Simulation summary

According to MACE-MPA-0 (machine-learned potential), Ti5MoAl2C4 (space group P-3m1) (remark: without LO-TO splitting) has a maximum zone-center phonon frequency (no LO-TO splitting) of 657 1/cm.
According to DFT-PBEsol, Al3In3P5N (space group P3m1) (remark: without LO-TO splitting) has a maximum zone-center phonon frequency (no LO-TO splitting) of 689 1/cm.
According to PET-MAD-S 1.6 (machine-learned potential), Ag3PS4 (space group P-43m) ((111)-plane biaxial strain: +1.5%, cell clamped out of plane) (remark: without LO-TO splitting) has a maximum zone-center phonon frequency (no LO-TO splitting) of 461 1/cm.
At the DFT-PBEsol level, AuInS2 (space group P42/m) (remark: without LO-TO splitting) shows a maximum zone-center phonon frequency (no LO-TO splitting) of 341 1/cm.
According to PET-MAD-S 1.6 (machine-learned potential), Ag6Ca3SrGe2 (space group R3m) (remark: without LO-TO splitting) has a maximum zone-center phonon frequency (no LO-TO splitting) of 188 1/cm.
According to DFT-HSE06, V4WNb (space group F-43m) (at the lattice parameters of MnWV4) (remark: without LO-TO splitting) has a maximum zone-center phonon frequency (no LO-TO splitting) of 434 1/cm.
At the DFT-r2SCAN level, TaNa3S2Se2 (space group Fmm2) (remark: without LO-TO splitting) shows a maximum zone-center phonon frequency (no LO-TO splitting) of 433 1/cm.
According to PET-OMAD-S (machine-learned potential), VTi3C2As2 (space group P3m1) (remark: without LO-TO splitting) has a maximum zone-center phonon frequency (no LO-TO splitting) of 616 1/cm.
At the DFT-HSE06 level, Sn4S7Te (space group R3m) (remark: without LO-TO splitting) shows a maximum zone-center phonon frequency (no LO-TO splitting) of 320 1/cm.
According to PET-OMAD-S (machine-learned potential), Cu3Pt (space group Pmmm) (remark: without LO-TO splitting) has a maximum zone-center phonon frequency (no LO-TO splitting) of 234 1/cm.
At the SevenNet-l3i5 (machine-learned potential) level, delta′-NbN (remark: without LO-TO splitting) shows a maximum zone-center phonon frequency (no LO-TO splitting) of 632 1/cm.
At the DFT-PBEsol level, Ru2W3C2N3 (space group P-6m2) (remark: without LO-TO splitting) shows a maximum zone-center phonon frequency (no LO-TO splitting) of 631 1/cm.